DFT results

| crystal | functional | remark | optical constant n at 1550 nm |
|---|---|---|---|
| Sn0.14Ge0.13Sb0.19Te0.54 glass | r2SCAN with HSE06's shift | a learned potential made the glass | 5.119 |
| amorphous Sb32Ge13Te55 | r2SCAN with HSE06's shift | a learned potential made the glass | 4.980 |
| Ge0.05Sb0.6Te0.35 glass | r2SCAN with HSE06's shift | a learned potential made the glass | 5.895 |
| amorphous Sb22Ge13Se65 | r2SCAN with HSE06's shift | a learned potential made the glass | 2.851 |
| Ge0.05Si0.13Se0.82 glass | r2SCAN with HSE06's shift | a learned potential made the glass | 2.394 |
| amorphous Ga22Ge5Te73 | r2SCAN with HSE06's shift | a learned potential made the glass | 4.103 |
| Si0.33S0.67 glass | r2SCAN with HSE06's shift | a learned potential made the glass | 1.840 |
| Ge0.16As0.5Se0.34 glass | r2SCAN with HSE06's shift | a learned potential made the glass | 3.199 |